DFT results

Formula  Space group  Case  Functional  Remark  Result
2H-MoTe$_{2}$ (P63/mmc) with a substitutional Re_Mo density of 2.6×10²⁰ cm⁻³ (2% of the Mo sublattice)  -  bulk layered crystal, periodic array of neutral dopants, at the undoped r2SCAN+rVV10 lattice, site symmetry mm2  r²SCAN+rVV10  not checked against measurements; another form is close in energy, and other methods may prefer it  mean linear lattice strain if the cell were freed 0.005 %; lattice strain along c if the cell were freed -0.038 %; lattice strain perpendicular to c if the cell were freed 0.027 %; linear lattice strain per dopant density 0.20 Å³; calculated change in the band gap from the dopants' lattice strain alone -0.003 eV
an In vacancy near the interface of Al2O3 on cation-terminated In0.5Ga0.5As(001)  -  3.3 Å into the In0.5Ga0.5As from interface 2, the lower cation-terminated (001) face of In0.5Ga0.5As against Al2O3, at a site bonded to 4 As  HSE06  one site in one model; one charge is only metastable; the defect moves or rebonds away from this site; not converged with the cell's size; this method missed its lab check  transition level above valence band of In0.5Ga0.5As (+3/+2) 0.87 eV; transition level below conduction band of In0.5Ga0.5As (+3/+2) -0.35 eV; transition level above valence band of amorphous Al2O3 (+3/+2) 2.78 eV; transition level below conduction band of amorphous Al2O3 (+3/+2) 2.65 eV
transition state for diffusion of H into the N-terminated ε-TaN(10-11) surface  -  the weakest-bound atom of a 9.5 H atoms/nm² adlayer (8 per cell), others kept on the surface, between its most stable site within 2.15 Å below the surface and that 2.15–4.3 Å deep  rev-vdW-DF2  -  height of H above the clean surface's top atoms -2.36 Å; distance from H to the nearest N 1.09 Å; distance from H to the nearest other H of the layer 2.78 Å; Bader charge of H 0.27 e
wurtzite AlN  P63mc  Mo on Al's site, charge -1, 4 unpaired electrons  PBEsol  rough, as an atom is too loosely held to be harmonic; rough, as its distortion may be an artifact of one k-point  on-site force constant of Mo (softest direction) 8.7 eV/Å²; on-site force constant of Mo (intermediate direction) 11.8 eV/Å²; on-site force constant of Mo (stiffest direction) 18.3 eV/Å²
bare Ni(111) surface  -  ordered monolayer of the phosphonic acid C8H19O3P (R-PO(OH)2 → RPO3H* + ½ H2, R = octyl), grafting density 3.21 molecules/nm², 1 per simulation cell  rev-vdW-DF2  this kind of calculation missed its lab check; such tilts were far too large  tilt of the tails from the surface normal 55 degrees
amorphous In$_{3}$GaZn$_{2}$O$_{8}$ capped with amorphous Al$_{2}$O$_{3}$  -  O vacancy with added N (charge -1; 0.1 Å into the amorphous In3GaZn2O8 from the interface; nearest its centre are N at 0.0 Å, Al at 1.8 Å and Ga at 1.9 Å) in a stack  PBEsol on HSE06 geometries  atoms' shifts narrowly missed their lab check; one small model of the interface  initial-state O 1s binding-energy shift caused by the defect (one atom 2.8 Å from the defect's centre) -0.48 eV; initial-state Al 2p binding-energy shift caused by the defect (one atom 2.8 Å from the defect's centre) 0.23 eV; initial-state O 1s binding-energy shift caused by the defect (one atom 2.9 Å from the defect's centre, the 3rd highest in value of 3 sorts there) -0.55 eV; initial-state O 1s binding-energy shift caused by the defect (one atom 2.9 Å from the defect's centre, the 2nd highest in value of 3 sorts there) -0.32 eV; initial-state O 1s binding-energy shift caused by the defect (one atom 2.9 Å from the defect's centre, the highest in value of 3 sorts there) 0.63 eV; initial-state O 1s binding-energy shift caused by the defect (one atom 3.1 Å from the defect's centre) -0.18 eV
first intermediate in the aqueous cleavage of the Si-Si bond of Si(OH)3-SiH2PH2 (a cluster model of phosphorus-doped silicon) by water  -  3 further explicit waters, in pure water, associative path; at this point: adduct  B3LYP-D4/C-PCM  -  Si-Si distance (bond to the leaving group) 2.347 Å
(100) surface of Si$_{0.5}$Ge$_{0.5}$ with each dimer capped by OH at silicon and H at germanium, the groups alternating sides along the row  -  F atom (in C4F6; bonded to C; F-C 1.39 Å; one of 3 alike) of reacted hexafluorobutadiene (inserted into a surface Ge-Si bond), areal coverage of 0.82 per square nanometer  r²SCAN on r²SCAN+rVV10 geometries  one random arrangement of the alloy; other products may be lower  Bader charge of F (ground state) -0.68 e; Bader charge of F (with the core hole, counting its charge) 0.03 e; adsorbate's gain of Bader electrons with the core hole (which overstates the charge transfer) 0.28; range of the initial-state F 1s shifts over the like atoms (highest less lowest) 0.19 eV
sinoite (disilicon dinitride oxide)  -  Al on the Si site next to B on the Si site, charge +1, spin 3/2, about C1 symmetry, nucleus: N with 2 Si at 1.77 Å and 1 Al at 1.90 Å, 2.99 Å from the atom with the most spin  r²SCAN on HSE06 geometries  in a test radical the isotropic part was over 25% off the all-electron value  isotropic ¹⁴N hyperfine coupling a 12.5 MHz; axial ¹⁴N hyperfine coupling b (A∥ = a + 2b) 10.2 MHz
atomic N adsorbed on Ir(111) precovered with 3.1 acac per nm²  -  1.61 nm² cell, acac: acetylacetonate  rev-vdW-DF2  the layer rearranges into a lower form than its reference; the search may have missed a lower arrangement of the layer  net Bader charge on the adsorbate -0.76 e; work function change on adsorption 0.02 eV; highest harmonic wavenumber of the adsorbate 553 cm-1
aqueous F⁻ attack on the Si-H bond of SiH$_{2}$(SiH$_{3}$)-H, a cluster model of silicon, in the presence of NH$_{4}$⁺  -  reactants plus 3 explicit H2O, preformed etchant complex conc. 1 M, associative mechanism  ωB97M-V/C-PCM//B3LYP-D4  this method missed its lab check  Gibbs energy of the reactant complex relative to the separated reactants (25 °C) 37.9 kJ/mol; Gibbs energy of the first transition state relative to the separated reactants (Si-F forms, 25 °C) 63.8 kJ/mol; Gibbs energy of the intermediate relative to the separated reactants (adduct, 25 °C) 59.2 kJ/mol; Gibbs energy of the second transition state relative to the separated reactants (Si-H breaks and H transfer, 25 °C) 90.7 kJ/mol; Gibbs energy of the product complex relative to the separated reactants (25 °C) -24.0 kJ/mol
anatase (titanium dioxide)  -  vanadium on the Ti site, spin magnetic moments of 1 and 2 μB in charge states 0 and -1, respectively  HSE06  the host also self-traps holes; such values missed their lab check  emission width at 0 K (hole capture at charge -1) 0.55 eV
cobalt monosilicide (CoSi)  P2$_{1}$3  B20 structure, (001)[010] shear, other stresses relaxed  RPBE  -  true shear stress (at 16.7% shear strain) 14.3 GPa; true shear stress (at 17.5% shear strain) 14.2 GPa; true shear stress (at 18.4% shear strain) 13.7 GPa; true shear stress (at 19.2% shear strain) 13.0 GPa; true shear stress (at 21% shear strain) 10.3 GPa
a Si dangling bond (backed by three Si) near the interface of HfO2 on Si(001)  -  0.7 Å into the Si from interface 2, the lower (001) face of Si against HfO2, total charge 0, reaction: Si• + H2O → Si-OH + H  HISS + transition-state theory with a kT/h prefactor  one path at one site in one model; the bonds that change differ from those named; the released atom ends up bonded, not free; only one step of a longer route, starting from an intermediate; not checked against measurements  log10 of the zero-point-corrected reverse rate per second (at 125 °C) -9.3; log10 of the zero-point-corrected reverse rate per second (at 400 °C) 0.0
W(110)-(2×1) with 0.5 ML of O in threefold hollow sites  -  O atom (in CH3O; bonded to C, and to 3 W of the surface) of the adsorbed product of the step MeOH → OMe* + H* (MeOH dissociates at a bond to H), areal coverage of 0.88 per square nanometer  r²SCAN ΔSCF on r²SCAN+rVV10 geometries  not checked against measurements; the product may have lower forms  core-level O 1s binding-energy shift (relative to O bonded to H and C in gaseous MeOH, after adding the adsorbate-free surface's work function) -1.74 eV; initial-state part of the O 1s shift (relative to O bonded to H and C in gaseous MeOH, after adding the adsorbate-free surface's work function) 2.74 eV; final-state (screening) part of the O 1s shift (relative to O bonded to H and C in gaseous MeOH, after adding the adsorbate-free surface's work function) -4.48 eV
Ge(110) surface with H termination  -  reaction GaCH3(g) + H* → GaH(CH3)* (insertion in a surface bond) at a surface Ge atom, 1.36 nm² surface cell  transition-state theory on RPBE//r²SCAN+rVV10  not checked against measurements  log10 of the rate of crossing the barrier in s⁻¹ (from the gas at 1 Torr, per free site, 300 °C) -3.0; log10 of the rate of crossing the barrier in s⁻¹ (from the gas at 1 Torr, per free site, 400 °C) -2.2; log10 of the rate of crossing the barrier in s⁻¹ (from the gas at 1 Torr, per free site, 500 °C) -1.6
a-In-Zn-O (cation ratio In:Zn = 1:2)  -  O atom (bonded to 1 In and 3 Zn; to 2 In and 2 Zn without the defect; 2.67 Å from the defect) at an O vacancy holding two H (charge 0; as two H on metals; the missing O was bonded to 2 In and 1 Zn; nearest metals Zn at 1.8 Å, In at 1.9 Å, In at 2.4 Å, In at 3.1 Å and Zn at 3.6 Å)  LAK on r²SCAN geometries  such values missed their lab check; a learned potential made the glass  quadrupole coupling C_Q of ¹⁷O -2.65 MHz
a-Ga-Zn-O (cation ratio Ga:Zn = 2:1)  -  Ga atom (bonded to 4 O; 2.33 Å from the defect) at interstitial H (charge -1; as a hydroxyl; nearest metals Ga at 2.3 Å, Zn at 2.4 Å, Ga at 2.5 Å, Ga at 2.5 Å and Zn at 2.7 Å)  HSE06 on r²SCAN geometries  such values missed their lab check; a learned potential made the glass; metals trap two of the electrons; includes a lasting rearrangement of the glass  quadrupole coupling C_Q of ⁷¹Ga 21.0 MHz
HfO2  Pca21  La on Hf's site, charge +1, spin 1, about C1 symmetry, nucleus: Hf with 7 O at 2.02 to 2.30 Å, 5.13 Å from the atom with the most spin, mean of 2 alike  DD-PBE0 on HSE06 geometries  a lower, rearranged state exists; the defect's images may have set the spin's place; the electron may be partly the host's own; the isotropic part lacks core polarization  isotropic ¹⁷⁷Hf hyperfine coupling a -12.0 MHz; axial ¹⁷⁷Hf hyperfine coupling b (A∥ = a + 2b) -0.48 MHz
a-In-Zn-O (cation ratio In:Zn = 5:1)  -  O atom (bonded to 2 In and 1 Zn; 2.81 Å from the defect) at an O vacancy holding one H (charge +1; as H on metal; the missing O was bonded to 2 In and 1 Zn; nearest metals Zn at 1.9 Å, In at 2.2 Å, In at 2.5 Å, Zn at 3.2 Å and In at 3.2 Å)  HSE06 on r²SCAN geometries  such values missed their lab check; a learned potential made the glass  quadrupole coupling C_Q of ¹⁷O -4.12 MHz
amorphous In-Ga-Zn oxide (In:Ga:Zn = 3:2:1)  -  O atom (neighbours Ga at 1.82 Å (which has 4 O), Zn at 1.97 Å (4 O), In at 2.07 Å (5 O)), defect-free, quenched sample 2, 1 eV broadening, energy scale calibrated to ZnO's measured peak  r²SCAN with half a core hole  such values missed their lab check; a learned potential made the glass  onset of the O K-edge absorption (where the cross-section reaches 0.25 Mb) 532.42 eV; centroid of the O K-edge absorption (over 528 to 548 eV) 538.73 eV; peak energy of the O K-edge absorption (1st of 3 peaks) 535.6 eV; peak energy of the O K-edge absorption (2nd of 3 peaks) 537.9 eV; peak energy of the O K-edge absorption (3rd of 3 peaks) 542.7 eV
amorphous Ga-Zn oxide (Ga:Zn = 5:1)  -  Ga atom (bonded to 4 O; 3.96 Å from the defect) at an O vacancy with one H 2.8 Å away (charge -1; as H on metal; the missing O was bonded to 3 Ga; the metals nearest to the vacant site are Ga at 1.5 Å, Ga at 1.6 Å, Ga at 2.3 Å, Ga at 2.9 Å and Ga at 3.1 Å)  HSE06 on r²SCAN geometries  such values missed their lab check; a learned potential made the glass; metals trap two of the electrons  quadrupole coupling C_Q of ⁷¹Ga 8.7 MHz
bare Cu(111)  -  surface Cu atom (bonded to 9 Cu, and to O of the adsorbate; 0.1 Å above the adsorbate-free surface's top heavy atom; one of 2 alike) beside reacted WO2Cl2 (split into ClO2W (on Cu) and Cl (on Cu)), coverage 1.14 per nm²  RPBE ΔSCF on r²SCAN+rVV10 geometries  its lab check passed, but had no case like this; other products may be lower  core-level Cu 2p3/2 binding energy (from the Fermi level, calibrated to one measured line) 932.66 eV; core-level Cu 2p3/2 binding-energy shift (relative to the substrate's own line) -0.15 eV
Tb-doped m-ZrO$_{2}$ (P21/c), 18.8 cat% Tb, with 4.69% compensating O vacancies  -  zero external stress, random alloy modelled by one Zr$_{26}$Tb$_{6}$O$_{61}$ SQS  HSE06  -  mean static permittivity (at fixed strain) 18.8; lowest principal static permittivity (at fixed strain) 16.7; middle principal static permittivity (at fixed strain) 19.3; highest principal static permittivity (at fixed strain) 20.4
a free-standing (101) film of 8 cation layers cut from polar orthorhombic (Pca21) ZrO2  -  polar axis c, at +3% biaxial strain, with 1 × (OH⁻ added on the positive face and H⁺ added on the negative face) per 39 Å² cell  r²SCAN+rVV10  not checked against measurements; the bare film is only metastable  energy change from the bare film (per pair of charges put on the faces, taking up H2O, negative if favorable) -2.421 eV
antipolar orthorhombic (Pbca) HfO2 with Sr on 6.25% of the cation sites and Ta on 12.5% of the cation sites  -  stress-free, one quasi-random Hf26Ta4Sr2O64 cell  LDA  not checked against measurements  energy relative to the polar Pca21 phase -16.3 meV per formula unit
dissociation of adsorbed SiH$_{2}$I$_{2}$ into adsorbed SiH$_{2}$I and adsorbed I on the Si-terminated (011) surface of PtSi (b < a < c setting) precovered with 15.8 Si per nm²  -  surface cell area 1.58 nm²  r²SCAN+rVV10//rev-vdW-DF2  the same calculation in rev-vdW-DF2 missed its lab check on clean surfaces' barriers; the search may have missed a lower arrangement of the layer; it binds differently on the clean surface  energy of the transition state less that on the clean surface, both relative to the gas 0.19 eV
InAlP2  P-4m2  H on P's site, with the pure elements as reservoirs  rev-vdW-DF2 with HSE06 band edges  not checked against measurements  formation energy with Fermi level in mid gap 2.49 eV; most stable charge with Fermi level in mid gap 0.00 e
single hafnium adatom at the B-type step edge, with its triangular microfacet, on ruthenium (0001)  -  -  RPBE  the same calculation in r2SCAN+rVV10 missed its lab check on metal adatoms  adsorption energy at the step's foot, from the free atom (negative if bound) -7.004 eV
the first transition state in the aqueous cleavage of the Si-N bond of Si(NH2)(OH)2-NH2 (a cluster model of silicon nitride) by H2PO4⁻  -  3 further explicit waters, etchant at 1 mol/L, associative path; at this point: Si-O forms  ωB97M-V/SMD//B3LYP-D4  -  Si-N Wiberg bond order (bond to the leaving group) 0.50; intrinsic atomic orbital charge on the central Si 1.83 e; intrinsic atomic orbital charge on the leaving N -0.77 e; Si-O Wiberg bond order (forming bond) 0.16
clean Ta(110) surface  -  surface Ta atom (bonded to 10 Ta, and to Cl of the adsorbate; 0.1 Å above the adsorbate-free surface's top heavy atom; one of 5 alike) beside reacted TaCl5 (split into Cl3Ta (on Ta) and 2 × Cl (on Ta)), areal coverage of 0.81 per square nanometer  r²SCAN on r²SCAN+rVV10 geometries  other products may be lower  Bader charge of Ta (ground state) 0.09 e; Bader charge of Ta (with the core hole, counting its charge) -0.59 e; range of the initial-state Ta 4f7/2 shifts over the like atoms (highest less lowest) 0.13 eV
amorphous In-Ga-Zn oxide (In:Ga:Zn = 2:1:2)  -  In atom (bonded to 6 O; 3.76 Å from the defect) at an O vacancy (charge 0; the missing O was bonded to 1 Ga and 3 Zn; nearest metals Zn at 1.2 Å, Ga at 1.9 Å, Zn at 2.3 Å, Zn at 2.6 Å and Zn at 3.6 Å)  r2SCAN  such values missed their lab check, which had only other elements; a learned potential made the glass  quadrupole coupling C_Q of ¹¹⁵In 221 MHz; field-gradient asymmetry η 0.17